Simulation summary

- pristine am-Al$_2$O$_3$ surface, F atom (in F5W; bonded to W, and to Al of the surface; F-W 2.00 Å, F-surface Al 1.99 Å) of reacted WF6 (split into F5W (on Al and O) and F (on Al)), coverage = 0.90/nm2: r2SCAN on r2SCAN+rVV10 geometries (remark: one small patch, and a learned potential made the glass; other products may be lower) ground-state q$_{Bader}$(F) -0.71 e
- clean AlN(10$\bar{1}$0), F atom (in F4Mo; bonded to Mo) of reacted MoF6 (split into F4Mo (on Al and N) and 2 × F (on Al)), coverage = 1.08/nm2: r2SCAN on r2SCAN+rVV10 geometries (remark: other products may be lower; less sure, as electrons probably drifted into a level that the hole pulls down) Bader charge on F in the core-hole state, including the charge of the hole 0.07 e, adsorbate Bader electron gain in the core-hole state (overstates charge transfer) 0.63
- clean monoclinic HfO$_2$($\bar{1}$11) slab, F atom (bonded to Si; F-Si 1.63 Å) of intact adsorbed SiF4, coverage = 0.76/nm2: r2SCAN on r2SCAN+rVV10 geometries (remark: at best metastable, as a reacted form is lower) ground-state q$_{Bader}$(F) -0.85 e, Bader charge on F in the core-hole state, including the charge of the hole -0.02 e, adsorbate Bader electron gain in the core-hole state (overstates charge transfer) 0.13